Calculated properties

formula & space group & case & theory & heat of formation [eV/atom] & measured \\
\hline
Ti₄Nb₁₃ & I4/m & - & DFT-PBEsol & 0.04 & - \\
Cs₇Rb(PF₆)₈ & R-3 & - & r2SCAN0 & -3.14 & - \\
BP₂ & Cmc2₁ & - & r2SCAN+rVV10 & -0.29 & - \\
Cs₂PtF₆ (cesium hexafluoroplatinate(IV)) & Fm-3m & - & DFT-HSE06 & -2.29 & - \\
HgTh2N2S2 & C2/m & - & r2SCAN+rVV10 & -1.68 & - \\
LiAlO₂ (lithium aluminate) & Fd-3m & - & DFT-r2SCAN & -2.96 & LiAlO2 (phase not stated): formation enthalpy -1188.7 kJ/mol (298 K) \\
GaIrS₃ & Cmc2₁ & - & r2SCAN+rVV10 & -0.65 & - \\
LiMnRuO4 & Imma & - & r2SCAN+U & -1.71 & - \\
CdZn₂V₆O₁₂ & I4₁/a & - & r2SCAN+U & -2.29 & - \\
La2BiO2 & I4/mmm & - & DFT-r2SCAN & -2.93 & - \\
LiMnAs & P-62m & - & DFT-r2SCAN & -0.57 & - \\
SrLaVO4 & C2 & - & r2SCAN+U & -3.22 & - \\
MnAs₂O₆ & P-31m & - & r2SCAN+rVV10 & -1.59 & - \\
InTe (indium monotelluride) & I4/mcm & - & DFT-r2SCAN & -0.14 & - \\
KBa₄Nb₃O₁₂ & Im-3m & NM calculation & DFT-r2SCAN & -2.98 & - \\
CuZr₄Se₄ & P-43m & - & DFT-PBE & -0.77 & - \\